| Crystal | Symmetry | Case | Theory | Remark | Result |
|---|---|---|---|---|---|
| amorphous InGaZnO_x (In/Ga/Zn molar ratio 10/1/1) | - | O atom (bonded to 3 In; 3.55 Å from the defect) at an O vacancy holding one H (charge -1; as H on metal; the missing O was bonded to 3 In; nearest metals In at 2.1 Å, In at 2.2 Å, In at 2.4 Å, Ga at 2.9 Å and In at 3.5 Å) | LAK on r2SCAN geometries | such values missed their lab check; a learned potential made the glass; it may ionize in a larger cell; metals trap two of the electrons, and in HSE06 such forms are almost never as stable as charge +1; includes a lasting rearrangement of the glass | quadrupole coupling C_Q of ¹⁷O 4.70 MHz |
| a-InGaZnO$_{4}$ | - | O atom (bonded to 2 In and 2 Ga; to 3 In and 2 Ga without the defect; 3.89 Å from the defect) at an O vacancy (charge +2; the missing O was bonded to 2 In, 1 Ga and 1 Zn; nearest metals In at 2.3 Å, Zn at 2.4 Å, In at 2.5 Å, Ga at 2.8 Å and Zn at 3.3 Å) | HSE06 on r2SCAN geometries | such values missed their lab check; a learned potential made the glass | quadrupole coupling C_Q of ¹⁷O -2.75 MHz |
| monoclinic zirconium(IV) oxide | P2$_{1}$/c | (Si$_{\mathrm{Zr}}$–H$_{\mathrm{i}}$) defect complex, charge +1, C1 symmetry, local vibrational mode: the 5th highest of 6, mainly a stretch of O-Si | r2SCAN meta-GGA | its lab check passed, but had no case like this | harmonic wavenumber 869 cm-1; harmonic wavenumber (³⁰Si in place of ²⁸Si at the defect's Si) 857 cm-1; harmonic wavenumber (¹⁸O in place of ¹⁶O at an O 1.65 Å from the defect's Si) 850 cm-1 |
| interstitial H in amorphous In-Zn-O with an In/Zn atomic ratio of 1/3 | - | charge -1, H bonded to an O whose Zn neighbours lie at 2.01, 2.04, 2.07 Å, next O at 1.61 Å from the H | r2SCAN meta-GGA | a learned potential made the glass; this method's wavenumbers just missed their lab check | harmonic O-H stretch wavenumber 2888 cm-1; O-H bond length 1.007 Å; Bader charge of H 0.63 e |